DFT results

## Lu4AlSiNO8 (P21/c)
DFT-r2SCAN results
remark: without LO-TO splitting
highest-frequency Γ mode without LO–TO splitting: 1056 cm⁻¹

## molybdenum tungsten selenide Mo2WSe6 (C2/m)
TASK results
density of states within about 0.2 eV of the Fermi energy: 0.458 states/eV per atom

## herzenbergite (tin monosulfide), biaxial ε_∥ = -0.8%, (001) plane
DFT-r2SCAN results
effective mass of electrons: 0.29 m_e
measured: unstrained SnS (orthorhombic, Pnma): electron mass = 0.45 m_e (density-of-states)

## Ba-Mn-Al compound BaMn2Al2 (I4/mmm)
DFT-PBEsol results
formation enthalpy: 0.26 eV/atom

## VSn4S6Se4 (P3m1)
rVV10 results
mean atomic volume: 23.8 Å3/atom

## tungsten niobium germanide W2NbGe2 (P4/mbm)
SevenNet-l3i5 (machine-learned potential) results
formation enthalpy: 0.00 eV/atom

## Mg-Al-Ga compound MgAl2Ga (I-4m2)
SCAN results
density of states within about 0.2 eV of the Fermi energy: 0.350 states/eV per atom
Fermi velocity averaged over the Fermi surface: 12.74 10⁵ m/s

## titanium cobalt iridium antimonide Ti4Co3IrSb4 (P-43m)
DFT-r2SCAN results
computed E_g^dir: 0.900 eV

## Sr4PBiS (I4mm)
DFT-HSE06 results
formation enthalpy: -1.25 eV/atom

## barium palladium silicide BaPd2Si (P63/mmc)
PET-OMAD-S (machine-learned potential) results
B_0: 67 GPa

## Rb2CuAuCl2Br4 (I4/mmm)
evGW0@PBEsol results
computed E_g^dir: 1.246 eV

## AuSb3O6 (P2/m), 10 GPa
DFT-HSE06 results
computed E_g^dir: 1.764 eV